At the HSE06 hybrid DFT level, the Ca_Ga-Si_Ga complex in gallium mononitride (GaN) (spin-polarized, total moment 1 μB at charge state +1 and 0 μB at charge state 0) shows a mass-weighted displacement ΔQ between the charge states (+1/0) of 1.90 amu^½ Å and a largest displacement of an atom between the charge states (+1/0) of 0.14 Å.